Simulation summary

GGA-PBEsol gives a Mo dopant on a Zn site (Mo_Zn) in trirutile ZnTa2O6 (1 in 4) (remark: doubtful: two programs disagree under PBEsol) a largest local magnetic moment (spin contribution) of 1.134 μB. HSE gives Bi substituting for Nb in K2NbSnO6 (Fm-3m) (1 in 4) a DOS within ~0.4 eV of EF of 0.417 states/eV per atom. SevenNet-0 (machine-learned potential) predicts that Pb4CdSeS2Te2 (C2/m, monoclinic) has a ΔHf of -0.47 eV atom⁻¹. r²SCAN predicts that the (10-11) surface of manganese antimonide Mn3Sb2 (R-3m, rhombohedral) (13.4 Å film) (remark: doubtful) has a vacuum work function of 4.34 eV. r²SCAN predicts that an In dopant on a Cd site (In_Cd) (site 2 of 2) in ordered Mg0.4Cd0.6S (R-3m, rhombohedral) (1 in 9) has a unit-cell edge length a of 3.796 Å, a c-axis length of 46.54 Å, a doped-site bond distance d_avg, averaged over the 6 nearest neighbours of 2.725 Å and an atomic volume change ΔΩ/Ω0 of 0.509 %. GGA-PBEsol predicts that ZrSiO4 (C2/c, monoclinic) (remark: doubtful: it relaxed to a cell whose proportions differ from the given one's by over 8%) has a CBM effective mass of 3.46 mₑ. r²SCAN predicts that the cadmium tin telluride Cd3SnTe4 (I-42m, tetragonal) has a computed max. energy gap near EF of 0.915 eV and a computed energy gap between occupied and unoccupied states of 0.915 eV. r2SCAN+D3(BJ)+SOC predicts that Cl substituting for Se (site 2 of 6) in HfZr3Se6Te2 (P3m1) (1 in 24) has a DOS within ~0.4 eV of EF of 0.236 states/eV per atom.